| Crystal | Case | Functional | Remark | Initial-state Ga 1s binding-energy shift (relative to its element's mean in the defect-free film) [eV] | Initial-state Ga 1s binding-energy shift (relative to the same atom without the defect) [eV] |
|---|---|---|---|---|---|
| amorphous phase of InGaZnO₄ (270 K/ps quench) | Ga atom (bonded to 4 O; 3.09 Å from the defect) at interstitial H (charge -1; as H on metal; nearest metals Ga at 1.6 Å, Zn at 2.3 Å, Zn at 2.5 Å, In at 3.1 Å and Ga at 3.1 Å) | r2SCAN | not checked against measurements; a learned potential made the glass; usually not the lowest form at this charge; without the cell's charged background, about 0.2 eV higher per unit of positive charge; with the core hole its sign may differ | 0.01 | -0.26 |